Computed values

Hf4Ru7Si6 (Im-3m) by DFT-r2SCAN -> DOS near E_F (about ±0.4 eV) 0.558 states/eV per atom
Sc2GeTe (#166), neutral interstitial O atom (O_i), 28-atom cell, from the pure elements by DFT-r2SCAN -> E_form -2.86 eV
RbK5As2(11-20) surface (#156), 8.7 Å film by DFT-HSE06 (remark: doubtful: it includes the strain energy of another functional's geometry) -> surface energy γ 0.24 J/m^2
RbAuI4O12 (#5), Mo at the I position (Mo_I) (site 1 of 2), 1 in 8 by DFT-HSE06 (remark: doubtful: it includes the strain energy of another functional's geometry) -> substitutional energy -5.67 eV
BaPd6Ge4 (#187), In at the Ge position (In_Ge) (9-fold site), 1 in 12 by DFT-PBEsol -> DOS near E_F (about ±0.4 eV) 0.426 states/eV per atom
Sr2ScPt4Zn3 (P-4m2), neutral Sc vacancy, 40-atom cell, from the pure elements by MACE-MPA-0 (machine-learned potential) -> E_form 2.26 eV
KZnP (#194), Ge at the P position (Ge_P), 1 in 8 by DFT-HSE06 (remark: doubtful) -> calculated widest band gap in the vicinity of the Fermi level 1.004 eV, total magnetic moment per cell 0.000 Bohr magnetons, largest local magnetic moment (spin contribution) 0.000 Bohr magnetons
Ti3CN2 (#129), neutral C vacancy defect (Vac_C), 48-atom cell by DFT-r2SCAN -> average nearest-neighbor outward relaxation at the defect site 0.085 Å, maximum change in position of a host atom 0.134 Å
GaAlN2, (010)-oriented film, about 8 Å thick, with In for the outermost Ga by DFT-r2SCAN -> calculated smallest valence-to-conduction band gap at the same k-point 2.261 eV
HgZnCd2S4 (#38) by Stillinger-Weber (force field) -> B_0 66 GPa
Mg3Ga(1 1 1) surface (#221), 12.5 Å film by DFT-r2SCAN -> WF 3.81 eV
Zr2Sb(1 0 0) surface (#139), 4.1 Å film by PET-OMAD-S (machine-learned potential) -> surface energy γ 1.53 J/m^2